{"compound": "cubic Rb₂HgF₄", "space_group": "Fd3̄m", "method": "DFT (r2SCAN)", "magnetic moment per atom [Bohr magnetons per atom]": 0.00}
{"compound": "hexagonal BaPbSn₄", "space_group": "P6/mmm", "method": "DFT (PBEsol)", "magnetic moment per atom [Bohr magnetons per atom]": 0.00}
{"compound": "orthorhombic LaTeCl", "space_group": "Pnma", "method": "r2SCAN+rVV10", "magnetic moment per atom [Bohr magnetons per atom]": 0.00}
{"compound": "tetragonal BaHfN₂", "space_group": "P4/nmm", "method": "r2SCAN+rVV10", "magnetic moment per atom [Bohr magnetons per atom]": 0.00}
{"compound": "tetragonal Mg₂TaCu₃P₄", "space_group": "P4̄2m", "method": "DFT (LDA)", "magnetic moment per atom [Bohr magnetons per atom]": 0.00}
{"compound": "hexagonal Zr₂MoTc₃", "space_group": "P6₃/mmc", "method": "DFT (r2SCAN)", "magnetic moment per atom [Bohr magnetons per atom]": 0.00}
{"compound": "K2CuF4", "space_group": "I4/mmm", "method": "DFT (r2SCAN)", "remark": "the magnetic order is undecided", "magnetic moment per atom [Bohr magnetons per atom]": 0.14}
{"compound": "monoclinic VO₂(ClO₂)", "space_group": "Cc", "method": "r2SCAN+rVV10", "magnetic moment per atom [Bohr magnetons per atom]": 0.00}
{"compound": "cubic HgGa₂O₄", "space_group": "Fd3̄m", "method": "hybrid DFT (HSE06)", "magnetic moment per atom [Bohr magnetons per atom]": 0.00}
{"compound": "tetragonal LiBaSn₃", "space_group": "I4̄m2", "method": "DFT (r2SCAN)", "magnetic moment per atom [Bohr magnetons per atom]": 0.00}
{"compound": "rhombohedral YZnSbTe", "space_group": "R3m", "method": "r2SCAN+rVV10", "magnetic moment per atom [Bohr magnetons per atom]": 0.00}
{"compound": "rhombohedral ScInS₂", "space_group": "R3̄m", "method": "r2SCAN+rVV10", "magnetic moment per atom [Bohr magnetons per atom]": 0.00}